Calculated properties

Formula & Space group & Method & Result \\
\hline
K5Co2Fe3O10 & I-42d & r2SCAN+U & energy by which the lowest altermagnetic ordering is favored over its best non-AM competitor 27.5 meV per magnetic atom; maximal altermagnetic spin-splitting energy 0.07 eV \\
Tl4Cu2Fe4O9 & C2, #5 & r²SCAN & energy by which the lowest altermagnetic ordering is favored over its best non-AM competitor 1.1 meV per magnetic atom; average altermagnetic spin splitting 0.012 eV; maximal altermagnetic spin-splitting energy 0.10 eV \\
CoF3 & C2/c, #15 & PBE+U & energy by which the lowest altermagnetic ordering is favored over its best non-AM competitor 42.2 meV per magnetic atom; average altermagnetic spin splitting 0.048 eV; maximal altermagnetic spin-splitting energy 0.24 eV \\
Li3Mn2GeP & P4mm, #99 & PBE & energy by which the lowest altermagnetic ordering is favored over its best non-AM competitor 3.3 meV per magnetic atom; average altermagnetic spin splitting 0.106 eV; maximal altermagnetic spin-splitting energy 0.61 eV; current spin polarization P (maximized over direction) 16 % \\